Simulation summary

Tl2UOF5 in #107; r²SCAN+rVV10; net moment: 0.00 μB per atom
MnZr3Se6 in #148; r2SCAN; net moment: 0.00 μB per atom
Rb2Pu3O8(TeO3)2 in #2; r2SCAN; net moment: 0.10 μB per atom
Ba2FeF6 in Cmce; r²SCAN+U; net moment: 0.44 μB per atom
VO(SO4)·H2O in #19; r²SCAN+U; net moment: 0.10 μB per atom
CsNaUCl6 in #163; r²SCAN+U; net moment: 0.22 μB per atom
NaPuO(AsO4) in #15; r2SCAN; net moment: 0.50 μB per atom
BaAuVTe3 in #11; r²SCAN+rVV10; net moment: 0.37 μB per atom
CuVTe2 in #11; r2SCAN; net moment: 0.50 μB per atom
2H-niobium diselenide; r²SCAN+rVV10; net moment: 0.29 μB per atom
TlBaMnBr5 in C2/c; r²SCAN+U+rVV10; net moment: 0.00 μB per atom
VPt6Sb in #123; r2SCAN; net moment: 0.26 μB per atom
Fe3Pt2 in #43; r2SCAN; net moment: 2.02 μB per atom
Mn5Ga6 in #12; r2SCAN; net moment: 0.00 μB per atom
TiNbF6 in #139; r²SCAN+U; net moment: 0.38 μB per atom
ZrTiFe2 in Fm-3m; r2SCAN; net moment: 0.35 μB per atom